First-principles data

Q: What does r2SCAN+rVV10 give for Al₄Fe₂Zn₃Te₁₂ [Cm, monoclinic] (remark: the magnetic order is undecided)?
A: The maximum magnetic moment on an individual atom is 3.29 μB, the saturation magnetic polarisation Js is 0.00 T, the absolute DOS spin polarization at EF is 0.00 % and the magnetic energy difference ΔE = E_other − EFM (lowest-energy other order) is -4 meV per magnetic atom.